- Zr₂TaMoSi₄ (space group Pmm2, #25): AM05 mean density of states in a window of roughly ±0.2 eV centred on EF 0.524 states/eV per atom